Calculated properties

Nb$_{2}$Co$_{8}$Ni$_{13}$B$_{6}$ in Fm$\bar{3}$m, No. 225 / PBEsol / magnetic moment per atom: 0.18 μB/atom
Cr$_{2}$F$_{5}$ in C2/c, No. 15 / r2SCAN / magnetic moment per atom: 0.00 μB/atom
InAl$_{2}$P$_{3}$ in Cmc2$_{1}$, No. 36 / HSE06 / magnetic moment per atom: 0.00 μB/atom
Ti$_{7}$Sb in Pm$\bar{3}$, No. 200 / PBE / magnetic moment per atom: 0.00 μB/atom
NaHSe in Ama2, No. 40 / r2SCAN+rVV10 / magnetic moment per atom: 0.00 μB/atom
TlFeBr$_{3}$ in Pnma, No. 62 / r2SCAN+U+rVV10 / magnetic moment per atom: 0.00 μB/atom
Ca$_{5}$Si$_{3}$ in I4/mcm, No. 140 / r2SCAN / magnetic moment per atom: 0.00 μB/atom
Li$_{2}$MgI$_{4}$ in Fd$\bar{3}$m, No. 227 / PBE / magnetic moment per atom: 0.00 μB/atom
Zr2Fe3Ga in P63/mmc / r2SCAN / magnetic moment per atom: 0.00 μB/atom
YCrO4 in I41/amd / r2SCAN+U / magnetic moment per atom: 0.17 μB/atom
LiTi2Si2 in P4/mbm / r2SCAN / magnetic moment per atom: 0.00 μB/atom
K$_{5}$Ti$_{3}$O$_{8}$ in P$\bar{1}$, No. 2 / r2SCAN+U / magnetic moment per atom: 0.00 μB/atom